As measured, Nb3Au (Pm-3n) has a band gap of 0 eV (A15, a metal, no gap).
Q: What does PBEsol+DMFT give for Nb3Au (Pm-3n)?
A: The calculated band gap is 0.0 eV.

Task: estimate the SCAN+rVV10 result for MgGaAlS$_3$Te (P1, #1).
Answer: calculated band gap 2.7 eV

Q: What does HSEsol give for a (111)-oriented surface of Ca$_2$Rh (Fm-3m, #225) (thickness t = 3.9 Å)?
A: The calculated band gap is 0.0 eV.

Q: What does HSE06+D3(BJ) give for a 2D sheet of NbTi$_2$SnS$_8$ (C2, #5) (2-layer)?
A: The calculated band gap is 0.0 eV.

Q: What does r2SCANh give for AgCuIn$_2$Te$_4$ (I-42m, #121)?
A: The calculated band gap is 0.7 eV.

Task: estimate the HSE result for KRbCdSiS4 (I222).
Answer: calculated band gap 4.0 eV

Q: What does r2SCAN-L give for MgTaRh2 (P4/mmm)?
A: The calculated band gap is 0.0 eV.

Q: What does HSEsol give for a 2D sheet of boron monoselenide (P-3m1, #164) (3-layer)?
A: The calculated band gap is 3.1 eV.

Task: estimate the r²SCAN result for the (001) surface of AuAl8 (I4/mmm) (4.0 Å film).
Answer: calculated band gap 0.0 eV

Task: estimate the HSE06+D3(BJ) result for a 2D sheet of ordered TaWS$_{3.5}$Se$_{0.5}$ (Cm, #8) (2-layer).
Answer: calculated band gap 0.3 eV

Experimentally, Zr5Ga3 (phase not stated) has a band gap of 0 eV (a metal, no gap).
Task: estimate the r²SCAN result for Zr5Ga3 (I4/mcm).
Answer: calculated band gap 0.0 eV

Q: What does HSE give for a (010)-oriented surface of zinc tungstate (P2$_1$/c, #14) (thickness t = 7.0 Å) (remark: doubtful: the cells may differ in a second way, such as a distortion that only some of them made, so their differences needn't come from the stated change)?
A: The calculated band gap is 3.6 eV.